1. amorphous form of InGaZnO4, O atom (bonded to 1 In, 1 Ga and 1 Zn; 2.88 Å from the defect) at interstitial H (charge -1; as H on metal; nearest metals Ga at 1.6 Å, Zn at 1.8 Å, Ga at 2.9 Å, In at 3.0 Å and Ga at 3.2 Å): r2SCAN (remark: such values missed their lab check; a learned potential made the glass; usually not the lowest form at this charge; the sign means little, as η is near 1) quadrupole coupling C_Q of ¹⁷O -3.77 MHz, field-gradient asymmetry η 0.93
2. amorphous phase of In-Ga-Zn-O with 1:2:1 cation stoichiometry, O atom (bonded to 1 In, 1 Ga and 1 Zn; 2.85 Å from the defect) at interstitial H (charge -1; as H on metal; nearest metals Ga at 1.7 Å, Zn at 1.7 Å, Ga at 2.5 Å, Zn at 2.7 Å and Ga at 3.0 Å): HSE06 on r²SCAN geometries (remark: such values missed their lab check; a learned potential made the glass; usually not the lowest form at this charge; includes a lasting rearrangement of the glass) quadrupole coupling C_Q of ¹⁷O 6.13 MHz
3. amorphous phase of In-Ga-Zn-O with 10:1:1 cation stoichiometry, O atom (bonded to 4 In; 3.05 Å from the defect) at an O vacancy holding one H (charge +1; as H on metal; the missing O was bonded to 3 In; nearest metals In at 2.0 Å, In at 2.3 Å, In at 2.4 Å, In at 3.1 Å and In at 3.6 Å): HSE06 on r²SCAN geometries (remark: such values missed their lab check; a learned potential made the glass) quadrupole coupling C_Q of ¹⁷O 1.70 MHz
4. amorphous indium-zinc oxide (1:1 In:Zn), O atom (bonded to 2 In and 2 Zn; 3.13 Å from the defect) at interstitial H (charge -1; as a hydroxyl; nearest metals Zn at 2.5 Å, Zn at 2.5 Å, Zn at 2.6 Å, In at 2.6 Å and In at 2.6 Å): LAK on r²SCAN geometries (remark: such values missed their lab check; a learned potential made the glass; metals trap two of the electrons, and in HSE06 such forms are almost never as stable as charge +1) quadrupole coupling C_Q of ¹⁷O -2.57 MHz
5. amorphous phase of In-Ga-Zn-O with 1:3:6 cation stoichiometry, O atom (bonded to 2 Ga and 2 Zn at 1.85 to 2.16 Å), defect-free, melt-quenched sample 4: HSE06 on r²SCAN geometries (remark: such values missed their lab check; a learned potential made the glass; the sign means little, as η is near 1) quadrupole coupling C_Q of ¹⁷O -3.75 MHz
6. amorphous phase of In-Ga-Zn-O with 2:2:1 cation stoichiometry, O atom (bonded to 2 Ga and 1 Zn; 2.65 Å from the defect) at interstitial H (charge -1; as H on metal; nearest metals Zn at 1.7 Å, Ga at 1.7 Å, Ga at 3.1 Å, Ga at 3.4 Å and Zn at 3.5 Å): r2SCAN (remark: such values missed their lab check; a learned potential made the glass; usually not the lowest form at this charge) quadrupole coupling C_Q of ¹⁷O 5.23 MHz, field-gradient asymmetry η 0.63
7. amorphous gallium-zinc oxide (1:1 Ga:Zn), O atom (bonded to 3 Ga; 3.19 Å from the defect) at an O vacancy holding two H (charge +2; as one H on metal and a hydroxyl; the missing O was bonded to 2 Ga and 1 Zn; nearest metals Ga at 1.7 Å, Ga at 2.1 Å, Zn at 2.2 Å, Zn at 3.3 Å and Zn at 3.5 Å): LAK on r²SCAN geometries (remark: such values missed their lab check; a learned potential made the glass) quadrupole coupling C_Q of ¹⁷O 4.92 MHz
8. amorphous In-Ga-Zn oxide (In:Ga:Zn = 3:1:2), O atom (bonded to 2 In and 2 Zn; 3.14 Å from the defect) at an O vacancy holding two H (charge 0; as two H on metals; the missing O was bonded to 4 In; nearest metals In at 1.9 Å, In at 2.2 Å, In at 2.4 Å, In at 2.4 Å and Ga at 3.4 Å): r2SCAN (remark: such values missed their lab check; a learned potential made the glass) quadrupole coupling C_Q of ¹⁷O 2.07 MHz, field-gradient asymmetry η 0.22
9. amorphous In-Ga-Zn oxide (In:Ga:Zn = 1:1:2), O atom (bonded to 2 In and 2 Zn; 3.87 Å from the defect) at an O vacancy (charge 0; the missing O was bonded to 2 In and 2 Zn; nearest metals Zn at 1.7 Å, In at 2.0 Å, In at 2.1 Å, Zn at 2.4 Å and In at 3.2 Å): HSE06 on r²SCAN geometries (remark: such values missed their lab check; a learned potential made the glass; the sign means little, as η is near 1) quadrupole coupling C_Q of ¹⁷O -2.93 MHz
10. amorphous indium-zinc oxide (1:2 In:Zn), O atom (bonded to 2 In and 2 Zn; 2.80 Å from the defect) at an O vacancy holding one H (charge +1; as H on metal; the missing O was bonded to 2 In and 2 Zn; nearest metals Zn at 2.0 Å, Zn at 2.1 Å, In at 2.1 Å, In at 2.4 Å and Zn at 3.4 Å): r2SCAN (remark: such values missed their lab check; a learned potential made the glass) quadrupole coupling C_Q of ¹⁷O 3.48 MHz, field-gradient asymmetry η 0.28
11. amorphous phase of In-Ga-Zn-O with 5:1:6 cation stoichiometry, O atom (bonded to 2 In and 1 Zn at 1.95 to 2.14 Å), defect-free, melt-quenched sample 2: LAK on r²SCAN geometries (remark: such values missed their lab check; a learned potential made the glass) quadrupole coupling C_Q of ¹⁷O 4.34 MHz
12. amorphous In-Zn oxide (In:Zn = 1:5), O atom (of a hydroxyl; neighbours Zn at 2.06 Å (which has 4 O), Zn at 2.07 Å (4 O), Zn at 2.09 Å (4 O); H at 0.970 Å; 0.97 Å from the defect) at interstitial H (charge +1; as a hydroxyl; nearest metals Zn at 2.4 Å, Zn at 2.5 Å, Zn at 2.5 Å, Zn at 2.6 Å and Zn at 2.7 Å): HSE06 on r²SCAN geometries (remark: such values missed their lab check; a learned potential made the glass; includes a lasting rearrangement of the glass) quadrupole coupling C_Q of ¹⁷O -6.34 MHz, field-gradient asymmetry η 0.45
13. amorphous gallium-zinc oxide (2:1 Ga:Zn), O atom (bonded to 1 Ga and 3 Zn; 3.64 Å from the defect) at an O vacancy (charge +2; the missing O was bonded to 2 Ga and 2 Zn; nearest metals Ga at 1.8 Å, Zn at 2.3 Å, Zn at 2.6 Å, Ga at 2.6 Å and Zn at 3.0 Å): r2SCAN (remark: such values missed their lab check; a learned potential made the glass; includes a lasting rearrangement of the glass) quadrupole coupling C_Q of ¹⁷O 4.20 MHz, field-gradient asymmetry η 0.61
14. amorphous indium-zinc oxide (1:3 In:Zn), O atom (bonded to 1 In and 3 Zn; 2.70 Å from the defect) at an O vacancy holding one H (charge +1; as H on metal; the missing O was bonded to 3 In and 1 Zn; nearest metals Zn at 2.0 Å, In at 2.1 Å, In at 2.2 Å, In at 2.7 Å and Zn at 2.8 Å): r2SCAN (remark: such values missed their lab check; a learned potential made the glass; the sign means little, as η is near 1) quadrupole coupling C_Q of ¹⁷O 2.60 MHz, field-gradient asymmetry η 0.96
15. amorphous In2O3, O atom (bonded to 3 In; 3.67 Å from the defect) at interstitial H (charge +1; as a hydroxyl; nearest metals In at 2.6 Å, In at 2.6 Å, In at 2.9 Å, In at 3.0 Å and In at 3.2 Å): LAK on r²SCAN geometries (remark: such values missed their lab check; a learned potential made the glass; the sign means little, as η is near 1) quadrupole coupling C_Q of ¹⁷O -3.60 MHz
16. amorphous phase of In-Ga-Zn-O with 2:1:1 cation stoichiometry, O atom (bonded to 1 In, 1 Ga and 1 Zn; to 1 In, 1 Ga and 2 Zn without the defect; 1.82 Å from the defect) at an O vacancy (charge +2; the missing O was bonded to 2 In and 2 Zn; nearest metals Zn at 2.2 Å, Zn at 2.4 Å, In at 2.5 Å, In at 2.7 Å and Ga at 2.9 Å): LAK on r²SCAN geometries (remark: such values missed their lab check; a learned potential made the glass; includes a lasting rearrangement of the glass) quadrupole coupling C_Q of ¹⁷O 4.63 MHz
17. amorphous phase of In-Ga-Zn-O with 2:1:3 cation stoichiometry, O atom (bonded to 2 In and 2 Zn; 3.97 Å from the defect) at an O vacancy (charge 0; the missing O was bonded to 2 In, 1 Ga and 1 Zn; nearest metals In at 1.9 Å, In at 2.2 Å, Ga at 2.4 Å, Zn at 3.0 Å and Zn at 3.4 Å): r2SCAN (remark: such values missed their lab check; a learned potential made the glass; includes a lasting rearrangement of the glass) quadrupole coupling C_Q of ¹⁷O 3.60 MHz, field-gradient asymmetry η 0.51
18. amorphous gallium-zinc oxide (1:2 Ga:Zn), O atom (bonded to 1 Ga and 2 Zn; 3.03 Å from the defect) at interstitial H (charge -1; as H on metal; nearest metals Zn at 1.6 Å, Zn at 1.8 Å, Zn at 2.8 Å, Zn at 3.2 Å and Ga at 3.3 Å): HSE06 on r²SCAN geometries (remark: such values missed their lab check; a learned potential made the glass; usually not the lowest form at this charge; includes a lasting rearrangement of the glass) quadrupole coupling C_Q of ¹⁷O 5.53 MHz
19. amorphous gallium-zinc oxide (1:5 Ga:Zn), O atom (bonded to 4 Zn; 2.80 Å from the defect) at interstitial H (charge -1; as H on metal; nearest metals Zn at 1.6 Å, Zn at 1.8 Å, Zn at 1.9 Å, Zn at 3.3 Å and Zn at 3.4 Å): LAK on r²SCAN geometries (remark: such values missed their lab check; a learned potential made the glass; usually not the lowest form at this charge) quadrupole coupling C_Q of ¹⁷O 3.76 MHz
20. amorphous In-Ga-Zn oxide (In:Ga:Zn = 1:3:2), O atom (bonded to 2 Ga and 1 Zn at 1.83 to 1.98 Å), defect-free, quenched sample 1: r²SCAN with semicore states (remark: such values missed their lab check; a learned potential made the glass) quadrupole coupling C_Q of ¹⁷O 5.52 MHz
21. amorphous In-Ga-Zn oxide (In:Ga:Zn = 2:1:2), O atom (bonded to 1 Ga and 2 Zn at 1.84 to 1.92 Å), defect-free, quenched sample 4: r²SCAN with semicore states (remark: such values missed their lab check; a learned potential made the glass) quadrupole coupling C_Q of ¹⁷O 5.17 MHz
22. amorphous indium-gallium oxide (1:2 In:Ga), O atom (bonded to 1 In and 3 Ga at 1.88 to 2.34 Å), defect-free, melt-quenched sample 1: r²SCAN with semicore states (remark: such values missed their lab check; a learned potential made the glass) quadrupole coupling C_Q of ¹⁷O -2.98 MHz
23. amorphous In-Ga oxide (In:Ga = 3:1), O atom (bonded to 2 In and 1 Ga; 3.12 Å from the defect) at interstitial H (charge +1; as a hydroxyl; nearest metals In at 2.8 Å, Ga at 2.9 Å, In at 2.9 Å, In at 3.1 Å and In at 3.1 Å): HSE06 on r²SCAN geometries (remark: such values missed their lab check; a learned potential made the glass; includes a lasting rearrangement of the glass; the sign means little, as η is near 1) quadrupole coupling C_Q of ¹⁷O 4.97 MHz
24. amorphous form of Ga2O3, O atom (bonded to 3 Ga; 1.68 Å from the defect) at an O vacancy (charge +2; the missing O was bonded to 3 Ga; nearest metals Ga at 2.0 Å, Ga at 2.1 Å, Ga at 2.7 Å, Ga at 3.0 Å and Ga at 3.0 Å): r2SCAN (remark: such values missed their lab check; a learned potential made the glass; the sign means little, as η is near 1) quadrupole coupling C_Q of ¹⁷O -4.90 MHz, field-gradient asymmetry η 0.93
25. amorphous In-Ga-Zn oxide (In:Ga:Zn = 5:1:3), O atom (bonded to 2 In and 2 Zn at 1.97 to 2.19 Å), defect-free, quenched sample 3: r²SCAN with semicore states (remark: such values missed their lab check; a learned potential made the glass) quadrupole coupling C_Q of ¹⁷O 1.46 MHz
26. amorphous In-Zn oxide (In:Zn = 2:1), O atom (bonded to 4 In; 3.08 Å from the defect) at an O vacancy holding two H (charge 0; as two H on metals; the missing O was bonded to 4 In; nearest metals In at 2.1 Å, In at 2.2 Å, In at 2.7 Å, In at 3.0 Å and In at 3.5 Å): LAK on r²SCAN geometries (remark: such values missed their lab check; a learned potential made the glass; the structure isn't a minimum in HSE06) quadrupole coupling C_Q of ¹⁷O -2.08 MHz
27. amorphous phase of In-Ga-Zn-O with 1:1:4 cation stoichiometry, O atom (bonded to 1 Ga and 2 Zn; to 1 Ga and 3 Zn without the defect; 3.32 Å from the defect) at an O vacancy holding one H (charge +1; as H on metal; the missing O was bonded to 1 In and 3 Zn; nearest metals Zn at 1.9 Å, Zn at 1.9 Å, Zn at 1.9 Å, In at 2.4 Å and Zn at 3.4 Å): HSE06 on r²SCAN geometries (remark: such values missed their lab check; a learned potential made the glass) quadrupole coupling C_Q of ¹⁷O -3.10 MHz